Calculations on PtReS4 in P2/m (at 4 GPa) with rev-vdW-DF2 yield a density of states N(E) averaged over approximately E_F ± 0.2 eV of 0.525 states/eV per atom.

With PW91, we obtain for β-diniobium nitride a density of states N(E) averaged over approximately E_F ± 0.2 eV of 0.388 states/eV per atom.

With r2SCAN meta-GGA, we obtain for IrNi3 in Pmm2 (at the lattice parameters of Ru3Ir) a density of states N(E) averaged over approximately E_F ± 0.2 eV of 1.262 states/eV per atom, a Fermi velocity averaged over the Fermi surface of 2.349 10⁵ m/s, a near-E_F spin polarization of -60.21 % and a largest single-site spin moment (m_max) of 0.952 μ_B.

Calculations on Al2Ni in I4/mmm ([001]–[100] shear strain: +4.5%) with PW91 yield a density of states N(E) averaged over approximately E_F ± 0.2 eV of 0.261 states/eV per atom, a Fermi velocity averaged over the Fermi surface of 8.044 10⁵ m/s, an energy relative to the unstrained structure of 9.479 meV per atom and a shear stress of 5.084 GPa.

With PW91, we obtain for Co3GePdSi3 in R3 a density of states N(E) averaged over approximately E_F ± 0.2 eV of 0.443 states/eV per atom.

Calculations on a 2D sheet of MoPdSe6Ti (biaxially strained in plane by -1.2%) with DFT (PBE) (remark: doubtful) yield a density of states N(E) averaged over approximately E_F ± 0.2 eV of 0.179 states/eV per atom.

With DFT (PBE), we obtain for a 2D sheet of HfSe2Te2V (uniaxially strained by -1% along a shortest lattice vector) a density of states N(E) averaged over approximately E_F ± 0.2 eV of 0.492 states/eV per atom, a near-E_F spin polarization of 66.32 %, a largest single-site spin moment (m_max) of 1.410 μ_B, an energy relative to the unstrained structure of 0.606 meV per atom and a uniaxial membrane stress (negative in compression) of -0.483 N/m.

Calculations on TaW5 in P2/m with RPBE yield a density of states N(E) averaged over approximately E_F ± 0.2 eV of 0.361 states/eV per atom.

With DFT (PBE), we obtain for PbSn in I-4m2 a density of states N(E) averaged over approximately E_F ± 0.2 eV of 0.582 states/eV per atom and a Fermi velocity averaged over the Fermi surface of 11.80 10⁵ m/s.

With DFT (PBEsol), we obtain for PdPt3Si4 in Pm ([001]–[100] shear strain: +2.4%) a density of states N(E) averaged over approximately E_F ± 0.2 eV of 0.234 states/eV per atom, an energy relative to the unstrained structure of 2.699 meV per atom and a shear stress of 2.411 GPa.

Calculations on CoFe2Pd2 in I4mm with DFT-LDA yield a density of states N(E) averaged over approximately E_F ± 0.2 eV of 0.819 states/eV per atom, a near-E_F spin polarization of -37.71 % and a largest single-site spin moment (m_max) of 2.728 μ_B.

Calculations on Ge5SiSn2 in P3m1 ([0001]–[11-20] shear strain: +3.6%) with r2SCAN meta-GGA yield a density of states N(E) averaged over approximately E_F ± 0.2 eV of 0.076 states/eV per atom, an energy relative to the unstrained structure of 3.638 meV per atom and a shear stress of 1.270 GPa.

With DFT-LDA, we obtain for BiS4V in P2/m ((100) in-plane biaxial strain of +3%) a density of states N(E) averaged over approximately E_F ± 0.2 eV of 0.410 states/eV per atom and a largest single-site spin moment (m_max) of 0.122 μ_B.

With DFT-LDA, we obtain for Ni3SbSi5 in P3m1 (at the lattice parameters of Ni3Si5As) a density of states N(E) averaged over approximately E_F ± 0.2 eV of 0.255 states/eV per atom.

With DFT (PBE), we obtain for CuNi3 in Pm-3m (pressurized to 8 GPa) (remark: doubtful) a density of states N(E) averaged over approximately E_F ± 0.2 eV of 1.163 states/eV per atom and a near-E_F spin polarization of -61.25 %.

With PW91, we obtain for CeFeSi in P4/nmm (remark: doubtful) a density of states N(E) averaged over approximately E_F ± 0.2 eV of 1.283 states/eV per atom.